Lu3BiSn4O14 [R-3m, rhombohedral]; r2SCAN+SOC; spin-orbit-induced spin splitting in the valence band: 0.00 meV; valence-band spin-splitting coefficient α: 0.00 eV Å; energy separation of the spin-split conduction bands: 0.00 meV; conduction band spin splitting parameter αc: 0.00 eV Å
Sr2BiGaO6 [I4/m, tetragonal]; r2SCAN meta-GGA; 4p orbital population per Ga atom (occupied states): 0.7; VBM-referenced center of mass of the occupied Ga 4p partial DOS: -3.41 eV; 2p orbital population per O atom (occupied states): 5.1; VBM-referenced center of mass of the occupied O 2p partial DOS: -1.64 eV
Mn9(PO4)8 [P-1, triclinic]; r2SCAN+U; magnetic moment: 0.06 μ_B/atom
BaCa2V2O8 [R-3m, rhombohedral]; r2SCAN+SOC; spin-orbit-induced spin splitting in the valence band: 0.00 meV; valence-band spin-splitting coefficient α: 0.00 eV Å; energy separation of the spin-split conduction bands: 0.00 meV; conduction band spin splitting parameter αc: 0.00 eV Å
thorium nitride fluoride (ThNF) [R-3m, rhombohedral]; r2SCAN meta-GGA; N NQCC (absolute value): 0.091 MHz; highest NQR transition frequency for N: 0.068 MHz; Vzz at the F nucleus: 1.25 ×10²¹ V/m²; F-site field-gradient asymmetry parameter: 0.00
La2Ni4AgGe3 [P-4m2, tetragonal]; r2SCAN meta-GGA; lightness in the CIE L*a*b* color space: 77; a*: 1; CIE 1976 b* coordinate: 10; metric chroma C*ab: 10
BaZnSn2 [Cmcm, orthorhombic]; r2SCAN meta-GGA; abs. cross section per particle volume (small sphere in water, 400–700 nm): 15 μm²/μm³; abs. cross section per particle volume (small sphere in water, 700–1350 nm): 6.4 μm²/μm³
BaGa2As2O7 [R32, rhombohedral]; GW (G0W0@r2SCAN); theoretical minimum direct band gap: 6.83 eV; Z factor at the valence band edge: 0.79; CBM quasiparticle weight Z: 0.83; theoretical band gap with SOC: 6.73 eV; theoretical Eg^dir (with SOC): 6.83 eV
Ca4NpN5 [I4/m, tetragonal]; r2SCAN shifted to the HSE06 gap+SOC; theoretical optical absorption onset relative to Eg: 0.07 eV; lowest photon energy with direct absorption coefficient α_dir ≥ 10 μm⁻¹: 2.97 eV; direct absorption coefficient at 589 nm: 0.00 per μm; η_max of an ideal 0.5 μm thick solar cell (direct transitions only): 14.5 %
LaTaAsO [P4/nmm, tetragonal]; r2SCAN meta-GGA; Ta NQCC (absolute value): 1159 MHz; highest NQR transition frequency for Ta: 248 MHz; Vzz at the As nucleus: -2.26 ×10²¹ V/m²; As-site field-gradient asymmetry parameter: 0.00; As NQCC (absolute value): 17.0 MHz; highest NQR transition frequency for As: 8.50 MHz
K2NaIBr6 [P-1, triclinic]; r2SCAN+rVV10; effective electron mass at 12° to the [110] direction: 0.87 m_0; effective electron mass at 8° to the [1−1−1] direction: 5.3 m_0; conduction-band effective mass 25° off the bc-plane normal: 27 m_0
C38H8F20Mo2N2O8 [P-1, triclinic]; r2SCAN+rVV10; average Bader volume per N atom: 13.7 Å³; average Bader volume per H atom: 6.4 Å³; average Bader volume per Mo atom: 13.6 Å³; average Bader volume per C atom: 8.5 Å³; average Bader volume per O atom: 15.2 Å³; average Bader volume per F atom: 15.2 Å³
ThP2S6 [P42/m]; r2SCAN+rVV10; elastic constant C16: -1.4 GPa
6H-perovskite Ba3ZnRu2O9; r2SCAN meta-GGA; pressure derivative of the band gap: -6.1 meV/GPa; theoretical volumetric deformation potential of the energy gap: 0.74 eV; theoretical V(∂Eg^dir/∂V): 0.74 eV; d ln M/d ln V: 0.24; bulk modulus (K): 121 GPa
Sr3Cr(BO3)3 [R-3]; r2SCAN+U; Weiss temperature θW: 6.2 K
Na2PuO4 [Pbam]; r2SCAN meta-GGA; formation energy: -2.46 eV atom⁻¹
BaZn2(AsO4)2 [P21/c]; r2SCAN meta-GGA; average Bader volume per Ba atom: 25.8 Å³; average Bader volume per Zn atom: 11.2 Å³; average Bader volume per As atom: 8.0 Å³; average Bader volume per O atom: 17.4 Å³
Au4Ge [Cmmm]; r2SCAN meta-GGA; absorptive part of the interband relative permittivity at 0.5 eV: 34; absorptive part of the interband relative permittivity at 0.75 eV: 28; absorptive part of the interband relative permittivity at 1 eV: 25; absorptive part of the interband relative permittivity at 1.25 eV: 22; absorptive part of the interband relative permittivity at 1.5 eV: 13; absorptive part of the interband relative permittivity at 2 eV: 9.7
Y3Au2Cd3 [P-62m, hexagonal]; r2SCAN meta-GGA; real relative permittivity (n² − k²) at 633 nm: -8.1; imaginary part of the dielectric function at 633 nm: 13
C6H12CoN8O8 [P-1]; r2SCAN+rVV10 shifted to the HSE06 gap; lowest photon energy with direct absorption coefficient α_dir ≥ 1 μm⁻¹: 4.26 eV; theoretical optical absorption onset relative to Eg: 0.46 eV; lowest photon energy with direct absorption coefficient α_dir ≥ 10 μm⁻¹: 4.34 eV; direct absorption coefficient at 589 nm: 0.00 per μm; η_max of an ideal 0.5 μm thick solar cell (direct transitions only): 0.0 %
C19H16N2O4 [P1, triclinic]; r2SCAN+rVV10; average Bader volume per C atom: 9.8 Å³; average Bader volume per H atom: 5.3 Å³; average Bader volume per O atom: 16.7 Å³; average Bader volume per N atom: 15.5 Å³
TaRuTe4 [Pmn21, orthorhombic]; r2SCAN+rVV10; unscreened plasma frequency: 1.74 eV; Fermi-surface rms average of vF: 2.51 ×10⁵ m/s; ρ0 × λ: 46.0 ×10⁻¹⁶ Ω m²; minimum plasma frequency: 0.96 eV; largest principal plasma frequency: 2.66 eV; product of resistivity and electron mean free path along the most favourable axis: 20.8 ×10⁻¹⁶ Ω m²
LaBiO3 [Pnma]; r2SCAN meta-GGA; K/G: 2.50; longitudinal wave velocity: 4.32 km/s; shear wave velocity: 2.21 km/s; mean acoustic wave velocity: 2.47 km/s; Debye temperature TD: 285 K; minimum lattice thermal conductivity κ_min: 0.73 W/m·K
Nb6RhC4 [Cmcm, orthorhombic]; r2SCAN meta-GGA; absorptive part of the interband relative permittivity at 0.5 eV: 99; absorptive part of the interband relative permittivity at 0.75 eV: 65; absorptive part of the interband relative permittivity at 1 eV: 45; absorptive part of the interband relative permittivity at 1.25 eV: 35; absorptive part of the interband relative permittivity at 1.5 eV: 29; absorptive part of the interband relative permittivity at 2 eV: 22